Simulation summary

With transition-state theory on r²SCAN+rVV10, we obtain for the reaction Si2Cl6(g) → Si2Cl5* + Cl* (dissociative adsorption) at two bonded surface atoms (bare Si and bare Si) on otherwise H-covered Si(110) (1.25 nm² cell) (remark: this method missed its lab check on barriers) a log10 of the first-order rate constant in s⁻¹ for barrier crossing from the adsorbed state at 800 °C of 10.5 and a log10 of the first-order rate constant in s⁻¹ for barrier crossing from the adsorbed state at 1000 °C of 10.7.
With transition-state theory on HSE06-D3(BJ)//r²SCAN+rVV10, we obtain for the reaction SiH4(g) → SiH3* + H* (dissociative adsorption) at two bonded surface atoms (bare Ge and bare Ge) on H-terminated Si(110) except at the reaction site (1.25 nm² cell) (remark: r2SCAN+rVV10 missed its lab check on barriers) a log₁₀ of the first-order rate constant for reaction from the adsorbed state, in s⁻¹, at 800 °C of 8.2 and a log₁₀ of the first-order rate constant for reaction from the adsorbed state, in s⁻¹, at 1000 °C of 8.8.